DFT results

amorphous SiO₂ with 4.1 OH per 100 Å² of surface, diethyl sulfide adsorbed, simulation cell cross-section 1.45 nm²; r²SCAN+rVV10 (remark: one patch of a glass that a learned potential made; the slab has a lower form); d(S_ads–H_surf), shortest: 2.28 Å; net Bader charge on the adsorbed molecule: 0.10 e
gas-phase reaction BMe2(OiPr) → BHMe2 + Me2CO; transition-state theory on PBE0-D3(BJ) (remark: not checked against measurements); lg(k∞/s⁻¹) at T = 200 °C: -9.4; lg(k∞/s⁻¹) at T = 300 °C: -5.4; lg(k∞/s⁻¹) at T = 400 °C: -2.6